Calculated properties

We ran DFT-PBEsol on the band of the antisymmetric N-H stretch of weakly hydrogen-bonded NH2 bonded to Si (mixed with the symmetric N-H stretch of hydrogen-bonded NH2 bonded to Si; one mode per cell) on a-Si3N4 with 4.3 NH2 sites/nm² and 4.3 NH sites/nm² (cell area 1.2 nm²) (remark: not checked against measurements; one small patch, and a learned potential made the glass) and found that its surface-normal component of the infrared intensity per cell is 0.1 km/mol.